compound & symmetry & case & theory & remark & result \\
\hline
Ba$_{4}$SrCdN$_{2}$Bi$_{2}$ & Cmmm, No. 65 & - & PBEsol & - & lowest optical phonon frequency at Γ (imaginary shown as negative) 36.47 cm-1 \\
LiAg2TaSe4 & P-42m & - & AM05 & - & lowest optical phonon frequency at Γ (imaginary shown as negative) 41.67 cm-1 \\
Al3In2N5 & Immm & on the lattice of Sc3In2N5 & r2SCAN & - & lowest optical phonon frequency at Γ (imaginary shown as negative) -278.7 cm-1 \\
Ca$_{5}$Ga$_{4}$Sn & P4/mmm, No. 123 & - & MACE-MPA-0 (machine-learned potential) & - & lowest optical phonon frequency at Γ (imaginary shown as negative) 50.18 cm-1 \\
SrTiNiAs$_{2}$ & I$\bar{4}$m2, No. 119 & - & MACE-MPA-0 (machine-learned potential) & - & lowest optical phonon frequency at Γ (imaginary shown as negative) 83.46 cm-1 \\
HfTi4W5 & P4/mmm & - & SevenNet-0 (machine-learned potential) & - & lowest optical phonon frequency at Γ (imaginary shown as negative) 39.38 cm-1 \\
Cs$_{2}$MgMnAg$_{2}$S$_{4}$ & C222, No. 21 & - & SevenNet-0+D3(BJ) (machine-learned potential) & - & lowest optical phonon frequency at Γ (imaginary shown as negative) 25.92 cm-1 \\
ordered In$_{2.5}$Ga$_{0.5}$S$_{4}$ & I$\bar{4}$, No. 82 & - & MACE-MPA-0 (machine-learned potential) & - & lowest optical phonon frequency at Γ (imaginary shown as negative) 32.90 cm-1 \\
Sr$_{2}$RhZn & P2$_{1}$/m, No. 11 & - & SevenNet-l3i5 (machine-learned potential) & - & lowest optical phonon frequency at Γ (imaginary shown as negative) 40.62 cm-1 \\
Cd2PbSiBi4 & I-42m & - & PET-OMat-S (machine-learned potential) & - & lowest optical phonon frequency at Γ (imaginary shown as negative) 19.80 cm-1 \\
Ge$_{7}$Si$_{6}$C$_{3}$ & R3m, No. 160 & - & MACE-MPA-0 (machine-learned potential) & - & lowest optical phonon frequency at Γ (imaginary shown as negative) 33.23 cm-1 \\
La2Au6Si & P-3m1 & - & HISS & - & lowest optical phonon frequency at Γ (imaginary shown as negative) 40.32 cm-1 \\
Sc$_{6}$Cu$_{2}$ZnAg$_{3}$ & I4mm, No. 107 & - & SevenNet-l3i5 (machine-learned potential) & - & lowest optical phonon frequency at Γ (imaginary shown as negative) 21.47 cm-1 \\
MnCoSn & I4mm, No. 107 & - & PBEsol & - & lowest optical phonon frequency at Γ (imaginary shown as negative) 153.0 cm-1 \\
ordered Cd$_{0.5}$Mg$_{0.5}$Se$_{0.75}$Te$_{0.25}$ & P3m1, No. 156 & - & PET-MAD-S 1.6 (machine-learned potential) & - & lowest optical phonon frequency at Γ (imaginary shown as negative) 29.60 cm-1 \\
C$_{3}$Se$_{8}$ & P$\bar{1}$, No. 2 & - & rVV10 & - & lowest optical phonon frequency at Γ (imaginary shown as negative) 24.38 cm-1 \\
KBiF6 & R-3, no. 148 & - & r2SCAN & - & lowest optical phonon frequency at Γ (imaginary shown as negative) 96.43 cm-1 \\
Mn$_{2}$Zn$_{5}$Ga & Pbam, No. 55 & - & PET-OMat-S (machine-learned potential) & - & lowest optical phonon frequency at Γ (imaginary shown as negative) 62.21 cm-1 \\
Bi$_{2}$Ge$_{2}$Se$_{7}$ & C2/m, No. 12 & - & MACE-MPA-0 (machine-learned potential) & - & lowest optical phonon frequency at Γ (imaginary shown as negative) -97.28 cm-1 \\
CaTiH$_{6}$ & R$\bar{3}$m, No. 166 & - & PBEsol & doubtful: it relaxed to a cell whose proportions differ from the given one's by over 8% & lowest optical phonon frequency at Γ (imaginary shown as negative) -888.0 cm-1 \\
HgCuSSe & P3m1, No. 156 & - & PET-OMat-S (machine-learned potential) & - & lowest optical phonon frequency at Γ (imaginary shown as negative) 21.58 cm-1 \\
Mg$_{2}$Sc$_{2}$Li & I4/mmm, No. 139 & - & PET-OMat-S (machine-learned potential) & - & lowest optical phonon frequency at Γ (imaginary shown as negative) 119.2 cm-1 \\
MgPb$_{3}$Sn$_{2}$S$_{6}$ & P3m1, No. 156 & - & PET-OMat-S (machine-learned potential) & - & lowest optical phonon frequency at Γ (imaginary shown as negative) 27.71 cm-1 \\
RuCu3Al & I4mm & - & PBEsol & - & lowest optical phonon frequency at Γ (imaginary shown as negative) 148.4 cm-1 \\
SrRh$_{2}$SiGe & I4mm, No. 107 & - & PBEsol & - & lowest optical phonon frequency at Γ (imaginary shown as negative) 132.7 cm-1 \\
Al$_{2}$B$_{2}$P$_{3}$Sb & R3m, No. 160 & - & PET-MAD-S 1.6 (machine-learned potential) & - & lowest optical phonon frequency at Γ (imaginary shown as negative) 77.52 cm-1 \\
YTaN$_{2}$O & P3$_{2}$21, No. 154 & - & PBEsol & - & lowest optical phonon frequency at Γ (imaginary shown as negative) -192.1 cm-1; orientationally averaged electronic relative permittivity ε$_{r}$,∞ 9.152; mean long-wavelength refractive index 3.025 \\
Li2InGaSe4 & I-42m & - & r2SCAN & - & lowest optical phonon frequency at Γ (imaginary shown as negative) 57.52 cm-1 \\
SnS$_{2}$ & - & 2D slab & PBEsol & - & lowest optical phonon frequency at Γ (imaginary shown as negative) 193.0 cm-1 \\
Au5Sn4Bi & P3m1 & - & PET-OMAD-S (machine-learned potential) & - & lowest optical phonon frequency at Γ (imaginary shown as negative) 13.55 cm-1 \\
Mg2Zn4SSe5 & Cm & - & PET-MAD-S 1.6 (machine-learned potential) & - & lowest optical phonon frequency at Γ (imaginary shown as negative) 56.55 cm-1 \\
ordered Sn$_{0.1}$Ge$_{0.9}$ & I$\bar{4}$m2, No. 119 & - & MACE-MPA-0 (machine-learned potential) & - & lowest optical phonon frequency at Γ (imaginary shown as negative) 51.60 cm-1 \\